Calculated properties

- KLiO (I4/mmm): PBEsol volume per atom 19.5 A^3/atom
- LiSe2O2Cl (Imm2): PBE+D3(BJ) volume per atom 21.8 A^3/atom
- Pd3Rh3SbBi5 (Cm), -1.2% uniaxial strain along [010]: PBE volume per atom 22.1 A^3/atom
- Ni6InAs (P4/mmm), -1.2% biaxial strain in the (100) plane: PBEsol volume per atom 11.6 A^3/atom